{"formula": "gas-phase dissociative ionization e⁻ + TaMeCl3 → TaMeCl2⁺ + Cl + 2 e⁻", "xc": "CCSD(T)//ωB97X-D3(BJ)", "remark": "not checked against measurements", "thermochemical threshold energy at 0 K [eV]": 11.75}
{"formula": "hydroxylated wurtzite ZnO(0001), with 5.6 bridging OH per nm²", "case": "surface Zn atom (bonded to 4 O, and to O of the adsorbate; 1.1 Å below the adsorbate-free surface's top heavy atom) beside the adsorbed product of the step OH* + CF3COOH → O2CCF3* + H2O, coverage 0.92 per nm²", "xc": "r2SCAN ΔSCF on r2SCAN+rVV10 geometries", "remark": "its lab check passed, but had no case like this; the slab has an unscreened polarization field; the slab's own field lowers the top's lines by roughly 0.2 eV against the substrate's; its calibration, in a metal, may not carry over; the product may have lower forms", "core-level Zn 2p3/2 binding energy (from the vacuum level of the adsorbate-free surface, calibrated to one measured line) [eV]": 1024.55}
{"formula": "an O vacancy in amorphous InGaZnO4 of low density (4.75 g/cm³)", "case": "168-atom sample no. 6, Fermi level at the conduction band minimum, against ½O2", "xc": "DD-PBE0", "remark": "a learned potential made the glass; not checked against measurements", "formation energy at the most stable site (charge +2) [eV]": 4.14, "formation energy at the most stable site (charge 0) [eV]": 2.55}
{"formula": "intermediate in the aqueous oxidation of the Si-Ge bond of Si(GeH3)(OH)2-GeH3 (a cluster model of SiGe) by HOCl", "case": "3 further explicit waters, etchant at 1 mol/L, multistep oxidation; at this point: adduct", "xc": "ωB97M-V/SMD//B3LYP-D4", "Si-Ge Wiberg bond order (bond to the leaving group)": 0.82, "intrinsic atomic orbital charge on the central Si [e]": 1.20, "intrinsic atomic orbital charge on the leaving Ge [e]": 0.14}
{"formula": "octafluorocyclobutane adsorbed on Si(100)-(2×1), with one F on each dimer atom", "case": "undissociated, 0.85 molecules/nm²", "xc": "r2SCAN+rVV10", "shortest nonbonded distance from adsorbate C to surface F [Å]": 2.82, "largest change in C-F bond length on adsorption [Å]": 0.015}
{"formula": "cubic zinc-blende GaN with 16.7% of the cations substituted by La", "case": "cell and ions relaxed to zero stress, single Ga₄₀La₈N₄₈ SQS cell", "xc": "DFT (PBEsol)", "remark": "not checked against measurements", "energy relative to the wurtzite phase [meV per formula unit]": 37.4}
{"formula": "one Ir atom on free-standing monolayer 1H-MoSe2 with one Se vacancy in the upper face", "case": "where it lands from above, in a periodic sheet of 80 atoms", "xc": "r2SCAN+rVV10", "highest filled level relative to the vacuum (on the atom's side) [eV]": -5.17, "lowest empty level relative to the vacuum (on the atom's side) [eV]": -4.73}
{"formula": "HfO₂:Y,Nb (6.25 and 6.25 cat%, respectively) in the monoclinic P21/c phase", "case": "0% biaxial strain relative to the polar phase's (001) plane, lowest-energy orientation for this phase, one Hf₂₈Y₂Nb₂O₆₄ SQS cell", "xc": "HSE06 on r2SCAN+rVV10 geometries", "remark": "not checked against measurements", "calculated band gap (counting any defect levels) [eV]": 4.7}
{"formula": "an isolated pair of neutral He and Cd atoms", "case": "lowest electronic state found, relative to the separate atoms", "xc": "scalar-relativistic PBE0", "remark": "not checked against measurements", "interaction energy (2.2 Å apart) [eV]": 0.505, "interaction energy (2.4 Å apart) [eV]": 0.294, "interaction energy (2.6 Å apart) [eV]": 0.169, "interaction energy (2.8 Å apart) [eV]": 0.094, "interaction energy (3 Å apart) [eV]": 0.051, "interaction energy (3.25 Å apart) [eV]": 0.021}
{"formula": "cubic molybdenum (Mo)", "sg": "Im3̄m, No. 229", "case": "substitutional Rh on the Mo site at the 1/2⟨111⟩ edge dislocation, 1/2⟨111⟩(110) slip system, dislocation line along ⟨112⟩, one defect every 7.7 Å along the dislocation", "xc": "r2SCAN on PBEsol geometries", "remark": "this method missed its lab check in other metals", "binding energy to the dislocation (positive if they attract) [eV]": 1.16}
{"formula": "tetragonal Hf₀.₅Zr₀.₅O₂ (P42/nmc) whose cation sites are 3.12% Al and 3.12% Y and whose O sites are 1.56% vacant for charge compensation", "case": "cell and ions relaxed to zero stress, single Hf₁₅Zr₁₅AlYO₆₃ SQS cell", "xc": "r2SCAN meta-GGA", "remark": "not checked against measurements", "shortest edge of the pseudocubic cell [Å]": 5.085, "middle edge of the pseudocubic cell [Å]": 5.087, "longest edge of the pseudocubic cell [Å]": 5.205}
{"formula": "SiHF₂* dissociation into SiHF* and F* on the Si-terminated C49-TiSi₂(021) surface (a < c < b)", "xc": "harmonic transition-state theory on optB88-vdW//rev-vdW-DF2", "remark": "the same calculation in rev-vdW-DF2 missed its lab check on barriers", "log10 of the forward rate constant in s⁻¹ (200 °C)": 4.9, "log10 of the forward rate constant in s⁻¹ (300 °C)": 6.3, "log10 of the forward rate constant in s⁻¹ (400 °C)": 7.3, "log10 of the backward rate constant in s⁻¹ (300 °C, per site at unit coverages)": 7.4}
{"formula": "amorphous SiO₂ surface bearing 4.1 OH groups per nm²", "case": "inhibitor layer of trichloro(propyl)silane (bound by Si(nPr)Cl3 + H* → SiC3H7Cl2* + HCl), supercell area 1.45 nm², surface density 0.7 molecules per nm²", "xc": "r2SCAN+rVV10", "remark": "one patch of a glass that a learned potential made; the slab has a lower form; this layer may not form", "mean length of the Si-O bonds to the surface [Å]": 1.61, "mean Bader charge of a molecule's largest adsorbed fragment [e]": 0.87, "change in the cell's dipole moment from the uninhibited surface (positive if its positive end points outward) [e Å]": -0.05}
{"formula": "tetragonal pentatungsten trisilicide (W₅Si₃)", "sg": "I4/mcm, No. 140", "case": "antisite tungsten on the silicon sublattice (W_Si), Si (4a) site", "xc": "LAK + defect scattering theory", "remark": "not checked against measurements; spin-orbit coupling would change it", "residual resistivity in the dilute limit (averaged over directions) [μΩ cm per at.%]": 41.0}
{"formula": "product complex of the gas-phase ligand exchange SiH2Cl2 + Al(N(CH3)2)3 → SiH2ClN(CH3)2 + Al(N(CH3)2)2Cl", "case": "spin singlet", "xc": "ωB97X-D3(BJ)", "Al-Cl distance (bond that the reaction forms) [Å]": 2.13, "Al-Cl Mayer bond order (bond that the reaction forms)": 1.16}
{"formula": "tetragonal (P42/nmc) ZrO2 with La on 12.5% of the cation sites and compensating vacancies on 3.12% of the O sites, with the dopants clustered on neighbouring sites", "case": "unstrained Zr₂₈La₄O₆₂ supercell", "xc": "DFT (PBEsol)", "remark": "the same calculation in r2SCAN+rVV10 missed its lab check; the tetragonal cell is distorted, and is tetragonal only on average; the atoms moved further after the cell was relaxed, which leaves some stress", "mean static permittivity (at fixed strain)": 34.1, "lowest principal static permittivity (at fixed strain)": 25.5, "middle principal static permittivity (at fixed strain)": 35.4, "highest principal static permittivity (at fixed strain)": 41.4}
{"formula": "gas-phase reaction W(CO)5(PH3) → W(CO)5 + PH3", "xc": "r2SCAN-D4//PBE0-D3(BJ)", "remark": "this method missed its lab check", "bond dissociation enthalpy at 298 K [kJ/mol]": 159.3}
{"formula": "gaseous InMe2(nBu)", "case": "name: butyldimethylindium", "xc": "ωB97M-V//ωB97X-D3(BJ)", "C 2p share of the orbital emptied by vertical ionization [%]": 71, "In 5p share of the orbital emptied by vertical ionization [%]": 11, "H 1s share of the orbital emptied by vertical ionization [%]": 10, "root-mean-square radius of the orbital emptied by vertical ionization [Å]": 2.1}
{"formula": "Ru(0001) with one hcp-bound O atom per four top-layer Ru atoms (2×2 periodicity)", "case": "surface Ru atom (bonded to 9 Ru, and to 2 C of the adsorbate; 1.1 Å below the adsorbate-free surface's top heavy atom; one of 2 alike) beside intact adsorbed benzaldehyde, surface coverage 0.99 nm⁻²", "xc": "r2SCAN ΔSCF on r2SCAN+rVV10 geometries", "remark": "its lab check passed, but had no case like this; a bond of the surface opens", "core-level Ru 3d5/2 binding energy (from the Fermi level, calibrated to one measured line) [eV]": 279.56, "core-level Ru 3d5/2 binding-energy shift (relative to the substrate's own line) [eV]": -0.44, "initial-state part of the Ru 3d5/2 shift (relative to the substrate's own line) [eV]": -0.41, "final-state (screening) part of the Ru 3d5/2 shift (relative to the substrate's own line) [eV]": -0.03}
{"formula": "β-Si₃N₄(0001) functionalized with NH₂ at 6.0/nm² and NH at 6.0/nm²", "case": "band of the bend of NH bonded to two Si (the higher in wavenumber of 2 such; one mode per cell) at the reacting site before the step N-H* + Hf(NMe2)4 → N-Hf(NMe2)3* + HNMe2, supercell cross-section 1.5 nm²", "xc": "rev-vdW-DF2", "remark": "not checked against measurements", "infrared intensity (per cell, field normal to the surface) [km/mol]": 13}
{"formula": "tetragonal Be₁₂Co", "sg": "I4/mmm, No. 139", "case": "DFT-r2SCAN optimised crystal structure", "xc": "LAK", "product ρλ of resistivity and mean free path (constant mean free path, along a) [×10⁻¹⁶ Ω m²]": 20.9, "product ρλ of resistivity and mean free path (constant mean free path, along c) [×10⁻¹⁶ Ω m²]": 18.6, "product ρλ of resistivity and mean free path (constant mean free path, from the conductivity's mean over directions) [×10⁻¹⁶ Ω m²]": 20.1}
{"formula": "H-terminated Ge(111)", "case": "reaction SiH2Cl2(g) + H* → SiH2Cl* + HCl(g) (exchange with a surface group; the two bonds swap partners) at a surface Ge atom, periodic surface cell, 1.25 nm²", "xc": "rev-vdW-DF2//r2SCAN+rVV10", "remark": "not checked against measurements", "activation barrier (from the adsorbed state) [eV]": 1.79, "transition-state energy (relative to the separated reactants) [eV]": 1.59, "reverse barrier (from the adsorbed products) [eV]": 1.34, "overall barrier (largest rise from any state to a later one, desorption included) [eV]": 1.79}
{"formula": "gas-phase reaction SiBr(NMe2)3 → Si(NMe2)3 + Br", "xc": "ωB97M-V//PBE0-D3(BJ)", "bond dissociation enthalpy at 298 K [kJ/mol]": 426.4, "Gibbs energy of reaction at 298 K and 1 bar [kJ/mol]": 385, "Gibbs energy of reaction at 500 K and 1 bar [kJ/mol]": 357, "Gibbs energy of reaction at 700 K and 1 bar [kJ/mol]": 328}
{"formula": "Zr3Cu4Ge2", "sg": "P-62m", "case": "r2SCAN structure", "xc": "LAK + Boltzmann transport with a constant mean free path", "remark": "the same calculation in r2SCAN missed its lab check", "apparent carrier density from the size of the mean Hall coefficient at 295 K [×10²² cm⁻³]": 0.735, "Hall mobility at 295 K per nm of mean free path [cm²/(V s)]": 2.60}
{"formula": "gas-phase reaction Mo(MeCp)(CO)(NO) + HOSiH2OSiH2OH → MoH(OSiH2OSiH2OH)(MeCp)(CO)(NO)", "case": "second reactant: a molecular model of a pair of neighbouring silanols; surface modeled: silica", "xc": "transition-state theory with Eckart tunneling on ωB97M-V//ωB97X-D3(BJ)", "remark": "not checked against measurements; a proton relay through the neighboring OH wasn't searched, and can be far lower; overstated, as the saddle lies below the reactants", "log10 of the reaction probability per collision (100 °C, high-pressure limit)": -2.7, "log10 of the reaction probability per collision (200 °C, high-pressure limit)": -3.8, "log10 of the reaction probability per collision (300 °C, high-pressure limit)": -4.5, "log10 of the reaction probability per collision (400 °C, high-pressure limit)": -5.0}
{"formula": "CH₂N(CH₂)CHC adsorption on Ni-terminated δ-Ni₂Si(100), axes ordered b < a < c", "xc": "RPBE//rev-vdW-DF2", "remark": "the same calculation in rev-vdW-DF2 missed its lab check", "formation energy (against CH4(g), NH3(g) and H2(g)) [eV]": 7.27}
{"formula": "the gas-phase ion-pair formation e⁻ + SnMe3(OH) → SnMe3⁺ + OH⁻ + e⁻", "xc": "B2GP-PLYP-D3(BJ)//ωB97X-D3(BJ)", "remark": "not checked against measurements", "thermochemical threshold energy at 0 K [eV]": 8.62}
{"formula": "baddeleyite-type hafnium dioxide", "case": "zirconium substituting for hafnium adjacent to an interstitial nitrogen atom (Zr_Hf–Nᵢ), charge +2, C1 symmetry, local vibrational mode: the 2nd highest of 2, an asymmetric O-N-O stretch", "xc": "HSE06 at r2SCAN's lattice", "remark": "its lab check passed, but had no case like this", "harmonic wavenumber [cm-1]": 1031}
{"formula": "α-quartz germanium oxide", "sg": "P3₁21, No. 152", "case": "nitrogen substituting for oxygen (N_O), charge 0, spin 1/2, about C1 symmetry, nucleus: O with 2 Ge at 1.74 to 1.75 Å, 3.29 Å from the atom with the most spin", "xc": "HSE06 hybrid DFT", "isotropic ¹⁷O hyperfine coupling a [MHz]": -3.18, "axial ¹⁷O hyperfine coupling b (A∥ = a + 2b) [MHz]": -1.03, "quadrupole coupling eQVzz/h of ¹⁷O [MHz]": -7.53, "field-gradient asymmetry η": 0.63, "net spin on the atom (in its Voronoi cell) [electrons]": 0.006, "net p spin on the atom (in its PAW sphere) [electrons]": 0.004}
{"formula": "orthorhombic V₂B₃", "sg": "Cmcm, No. 63", "case": "monocrystalline with (100) top facet, current flow in the plane of that facet and normal to [001], zero surface specularity", "xc": "r2SCAN + a Boltzmann size-effect model", "remark": "not checked against measurements; its bulk resistivity comes from a calculation that missed its lab check", "thin-film resistivity at 295 K (5 nm thick) [μΩ cm]": 30.3, "thin-film resistivity at 295 K (10 nm thick) [μΩ cm]": 23.5, "thin-film resistivity at 295 K (20 nm thick) [μΩ cm]": 19.9}
{"formula": "Ta(NH₃)F₂* → TaF₂* + NH₃* on the N-terminated ε-TaN(101̄1) surface", "xc": "rev-vdW-DF2", "remark": "this method puts whole depositions too far uphill", "reaction energy (each species adsorbed separately) [eV]": -0.43}
{"formula": "gaseous Si(NMe2)2(OiPr)⁻", "case": "singlet, anion of: bis(dimethylamido)(isopropoxo)silicon", "xc": "ωB97X-D3(BJ)", "shortest Si-N distance (center to ligand) [Å]": 1.799, "longest Si-N distance (center to ligand) [Å]": 1.830, "Si-O distance [Å]": 1.752, "N-Si-N angle [degrees]": 97, "smallest N-Si-O angle [degrees]": 93, "largest N-Si-O angle [degrees]": 103}